Simulation summary

We ran HSE06 hybrid DFT on a nickel interstitial (Ni_{i}) in m-hafnium(IV) oxide (charge +1, spin 1/2, about Ci symmetry, nucleus: Hf with 7 O at 2.04 to 2.25 Å, 3.78 Å from the atom with the most spin, mean of 2 alike) (remark: hardly checked against measurements for such a metal; the isotropic part lacks core polarization) and found that its ¹⁷⁷Hf isotropic hyperfine parameter a_iso is 1.26 MHz and its axial part (A∥ − A_iso)/2 of the ¹⁷⁷Hf hyperfine tensor is 0.31 MHz.
When an In atom (with a share of the trapped electrons; neighbours O at 2.17, 2.25 and 2.48 Å; nearest metal Zn at 2.65 Å; 3.49 Å from the defect) at interstitial H (charge -1; as a hydroxyl; nearest metals Ga at 2.5 Å, Zn at 2.6 Å, Zn at 2.7 Å, In at 2.7 Å and Zn at 2.8 Å) in a-InGaZnO4 (cooling rate 270 K/ps) is calculated with r2SCAN meta-GGA (remark: a learned potential made the glass; it may ionize in a larger cell; metals trap two of the electrons, and in HSE06 such forms are almost never as stable as charge +1; includes a lasting rearrangement of the glass), the increase in s-electron count within the atomic sphere relative to the same atom without the defect is 0.30.